DFT results

Task: estimate the r2SCAN meta-GGA result for Ir-site Mg at the [1-10] symmetric tilt Σ3 (112) grain boundary in CsCl-type IrAl (one solute per 0.88 nm² of boundary area) (remark: not checked against measurements).
Answer: segregation energy from a substitutional site in bulk IrAl (negative if bound) (most stable site) -0.89 eV